Simulation summary

Task: estimate the r2SCAN result for ZrTiCu<sub>2</sub>Ge<sub>4</sub> [#99].
Answer: interband imaginary permittivity ε″ at 3 eV 18 and interband imaginary permittivity ε″ at 5 eV 11

Q: What does r2SCAN give for WRh<sub>2</sub>Pt [#40]?
A: The unscreened free-carrier plasma energy ħω_p is 2.93 eV, the lowest of the three principal unscreened plasma energies is 2.28 eV, the solar absorptance α<sub>s</sub> (opaque) is 37 %, the light transmittance τ<sub>v</sub> of a 10 nm layer is 9 %, the width of the hyperbolic frequency range is 0.00 eV and the mean imaginary dielectric constant ε₂ due to interband transitions at wavelengths of 800 to 2500 nm is 48.

Q: What does r2SCAN give for K<sub>5</sub>PuO<sub>6</sub> [#12]?
A: The E<sub>f</sub> is -2.1 eV atom⁻¹.

Task: estimate the r2SCAN result for Y<sub>2</sub>AgGa [#38].
Answer: wavelength of the dip in R(λ) 410 nm and reflectivity at the dip wavelength 32 %

Q: What does r²SCAN+U give for MgVSiO5 [Cc]?
A: The saturation magnetisation μ_0M_s is 0.14 T.

Task: estimate the r²SCAN+rVV10 result for ordered Hg<sub>0.5</sub>Cd<sub>0.5</sub>Te [#62].
Answer: number of electrons in occupied 5d states per Hg atom 10, mercury 5d band centre (filled states only, valence band top at zero) -6.90 eV, number of electrons in occupied 4d states per Cd atom 10, cadmium 4d band centre (filled states only, valence band top at zero) -8.60 eV, number of electrons in occupied 5s states per Te atom 1.9 and tellurium 5s band centre (filled states only, valence band top at zero) -11.02 eV

Task: estimate the r²SCAN+rVV10 shifted to the HSE06 gap result for C<sub>6</sub>H<sub>4</sub>BF<sub>3</sub>N<sub>2</sub>Se [#2].
Answer: energy at which direct absorption first reaches 1 per micrometre 2.89 eV, calculated energy difference ΔE (absorption onset minus band gap) 0.20 eV, energy at which direct absorption first reaches 10 per micrometre 3.11 eV, optical absorption coefficient for vertical transitions at a wavelength of 589 nm 0.00 per μm and limiting efficiency of a 0.5-micrometre-thick solar cell based on the direct absorption spectrum 5.7 %

Q: What does r2SCAN give for Li<sub>15</sub>Ge<sub>4</sub> [#220]?
A: The unscreened free-carrier plasma energy ħω_p is 1.69 eV, the ħω of the lowest plasmon is 12.21 eV, the solar absorptance α<sub>s</sub> (opaque) is 58 %, the light transmittance τ<sub>v</sub> of a 10 nm layer is 32 % and the mean imaginary dielectric constant ε₂ due to interband transitions at wavelengths of 800 to 2500 nm is 13.

Q: What does r²SCAN+U shifted to the HSE06 gap give for MgV<sub>4</sub>O<sub>10</sub> [#2]?
A: The RI (long-wavelength limit) is 2.18, the electronic dielectric constant is 4.73, the refractive index at 589 nm is 2.28, the optical birefringence (λ → ∞) is 0.250, the birefringence at 589 nm is 0.292 and the energy at which direct absorption first reaches 1 per micrometre is 2.80 eV.

Task: estimate the r2SCAN result for CaIrZnIn [#36].
Answer: number of electrons in occupied 5d states per Ir atom 8.5, barycentre of the filled part of the Ir 5d band referenced to the Fermi energy -2.18 eV, number of electrons in occupied 3d states per Zn atom 10, barycentre of the filled part of the Zn 3d band referenced to the Fermi energy -7.13 eV, number of electrons in occupied 5s states per In atom 1.5 and barycentre of the filled part of the In 5s band referenced to the Fermi energy -5.86 eV

Task: estimate the r2SCAN result for NiAu [#129].
Answer: number of electrons in occupied 3d states per Ni atom 8.8, barycentre of the filled part of the Ni 3d band referenced to the Fermi energy -1.92 eV, number of electrons in occupied 5d states per Au atom 9.7 and barycentre of the filled part of the Au 5d band referenced to the Fermi energy -4.60 eV

Task: estimate the r²SCAN+rVV10 result for C<sub>8</sub>H<sub>5</sub>BrO<sub>3</sub> [#14].
Answer: number of electrons in occupied 2p states per C atom 2.6, carbon 2p band centre (filled states only, valence band top at zero) -5.51 eV, number of electrons in occupied 1s states per H atom 0.7, hydrogen 1s band centre (filled states only, valence band top at zero) -6.53 eV, number of electrons in occupied 2p states per O atom 4.6 and oxygen 2p band centre (filled states only, valence band top at zero) -4.24 eV

Q: What does r2SCAN give for Re<sub>2</sub>SbO<sub>6</sub> [#15]?
A: The Drude plasma energy ħΩ_p is 2.49 eV, the v<sub>F</sub>,rms is 3.50 ×10⁵ m/s, the ρ<sub>0λ</sub> product is 29.8 ×10⁻¹⁶ Ω m², the minimum plasma frequency is 0.64 eV, the largest principal plasma frequency is 3.05 eV and the figure of merit ρλ along the optimal transport axis is 18.6 ×10⁻¹⁶ Ω m².

Q: What does r²SCAN+rVV10 give for Y<sub>4</sub>Bi<sub>2</sub>N [#139]?
A: The absorption cross section per unit volume of a small sphere in water from 400 to 700 nm is 14 μm²/μm³ and the absorption cross section per unit volume of a small sphere in water from 700 to 1350 nm is 12 μm²/μm³.

Q: What does r2SCAN give for VTc [Pm-3m]?
A: The unscreened free-carrier plasma energy ħω_p is 5.47 eV, the ħω of the lowest plasmon is 11.05 eV, the solar absorptance α<sub>s</sub> (opaque) is 36 %, the light transmittance τ<sub>v</sub> of a 10 nm layer is 12 % and the mean imaginary dielectric constant ε₂ due to interband transitions at wavelengths of 800 to 2500 nm is 64.

Task: estimate the r²SCAN+rVV10 result for Sc6Bi3Sb2Te [C2/m].
Answer: D(E<sub>F</sub>) with spin-orbit interaction 0.27 per eV per atom

Q: What does r²SCAN+rVV10 give for C<sub>3</sub>H<sub>6</sub>N<sub>10</sub>O<sub>2</sub> [#7]?
A: The mean Bader basin volume V<sub>Bader</sub> of C is 5.7 Å3, the mean Bader basin volume V<sub>Bader</sub> of H is 2.8 Å3, the mean Bader basin volume V<sub>Bader</sub> of O is 15.2 Å3 and the mean Bader basin volume V<sub>Bader</sub> of N is 13.9 Å3.

Q: What does r²SCAN+rVV10 give for K2TlAgCl6 [P21/c]?
A: The nearest-neighbour Tl–Cl distance is 2.60 Å, the nearest-neighbour Ag–Cl distance is 2.65 Å and the nearest-neighbour K–Cl distance is 3.12 Å.

Q: What does r2SCAN give for MgGa<sub>6</sub> [#125]?
A: The real dielectric function ε<sub>1</sub>(633 nm) is -27 and the imaginary part of the dielectric function at 633 nm is 48.

Task: estimate the r2SCAN result for YRu<sub>2</sub>SiC [#63].
Answer: lightness (L*) 75, redness (a*) -2, CIE 1976 b* coordinate 3 and C* value in CIELAB color space 4

Task: estimate the r²SCAN+U+rVV10 result for MnSbO<sub>4</sub> [#65].
Answer: splitting between the top valence band and the next same-spin band 0.55 eV

Task: estimate the r2SCAN result for Mg<sub>2</sub>Ni<sub>3</sub>P [#194].
Answer: width of the hyperbolic frequency range 0.00 eV and mean imaginary dielectric constant ε₂ due to interband transitions at wavelengths of 800 to 2500 nm 42

Task: estimate the r²SCAN shifted to the HSE06 gap result for ThTiO<sub>4</sub> [#141].
Answer: ordinary refractive index at 589 nm 1.97 and refractive index at 589 nm for light polarized along c 2.13

Q: What does r²SCAN+rVV10 give for C<sub>10</sub>H<sub>10</sub>CuN<sub>4</sub>O<sub>6</sub> [#14]?
A: The valence band effective density of states N<sub>v</sub> at 300 K is 9.9e+20 cm^-3, the splitting between the top valence band and the next same-spin band is 0.00 eV and the absolute VBM↑–VBM↓ separation is 0.19 eV.

Q: What does r2SCAN give for La3Pd4Zn7 [C2/m]?
A: The number of electrons in occupied 5d states per La atom is 2.6, the barycentre of the filled part of the La 5d band referenced to the Fermi energy is -2.41 eV, the number of electrons in occupied 4f states per La atom is 0.2, the barycentre of the filled part of the La 4f band referenced to the Fermi energy is -1.88 eV, the number of electrons in occupied 4d states per Pd atom is 9.4 and the barycentre of the filled part of the Pd 4d band referenced to the Fermi energy is -3.27 eV.

Q: What does r2SCAN give for LiBaUN<sub>3</sub> [#11]?
A: The number of electrons in occupied 2p states per N atom is 4.0 and the nitrogen 2p band centre (filled states only, valence band top at zero) is -2.10 eV.

Task: estimate the r²SCAN+rVV10 result for SrAg2ThBr8 [P-1].
Answer: V<sub>zz</sub>(Ag) -9.90 ×10²¹ V/m², EFG asymmetry (Ag) 0.49, V<sub>zz</sub>(Sr) 4.55 ×10²¹ V/m², EFG asymmetry (Sr) 0.86, abs(C<sub>Q</sub>) for Sr 33.5 MHz and highest nuclear quadrupole resonance frequency of strontium 5.24 MHz

Q: What does r2SCAN give for Ag<sub>4</sub>ZnF<sub>6</sub> [#128]?
A: The ρ<sub>calc</sub> is 6.66 g cm⁻³.

Task: estimate the r²SCAN+U+rVV10 result for CrF<sub>5</sub> [#62].
Answer: effective mass of electrons along the crystallographic b axis 40 m_0

Task: estimate the r²SCAN+rVV10 shifted to the HSE06 gap result for W2TeSe3 [P-6m2].
Answer: calculated energy difference ΔE (absorption onset minus band gap) 0.40 eV, energy at which direct absorption first reaches 10 per micrometre 1.84 eV, optical absorption coefficient for vertical transitions at a wavelength of 589 nm 15 per μm and limiting efficiency of a 0.5-micrometre-thick solar cell based on the direct absorption spectrum 22.3 %

Q: What does r²SCAN+U give for LiPuCl<sub>5</sub> [#15]?
A: The absolute local spin moment on Pu including SOC is 3.67 Bohr magnetons and the total m<sub>s</sub> (with SOC) is 3.86 μB per formula unit.

Task: estimate the r²SCAN+rVV10 result for Nb2SiTe4 [P21/c].
Answer: mean Bader basin volume V<sub>Bader</sub> of Nb 14.8 Å3, mean Bader basin volume V<sub>Bader</sub> of Si 16.1 Å3 and mean Bader basin volume V<sub>Bader</sub> of Te 33.8 Å3